DFT results

## low-density non-crystalline InGaZnO4 (mass density 5.53 g/cm³), In atom (bonded to 5 O at 2.08 to 2.14 Å), defect-free, quenched sample 2
HSE06 on r²SCAN geometries results
remark: such values missed their lab check, which had only other elements; a learned potential made the glass
quadrupole coupling C_Q of ¹¹⁵In: -220 MHz

## amorphous In-Ga-Zn-O (In:Ga:Zn = 3:1:2), In atom (bonded to 6 O; to 5 O without the defect; 3.77 Å from the defect) at interstitial H (charge +1; as a hydroxyl; nearest metals In at 2.6 Å, In at 2.7 Å, Ga at 2.9 Å, In at 3.0 Å and Ga at 3.1 Å)
DFT-r2SCAN results
remark: such values missed their lab check, which had only other elements; a learned potential made the glass
quadrupole coupling C_Q of ¹¹⁵In: -420 MHz
field-gradient asymmetry η: 0.29